DFT results

## NbLaN2 (Pnma, No. 62)
DFT (r2SCAN) results
elastic shear modulus: 109 GPa
E-modulus: 277 GPa

## (C6H13N2)(H2AsO4)·H2O (P-1, No. 2)
derived from HSE06, and from the study of self-trapping (r²SCAN+rVV10, with the carrier's self-interaction removed), with any spin-orbit correction results
theoretical Eg (incl. any SOC shift) − STH level depth: 2.91 eV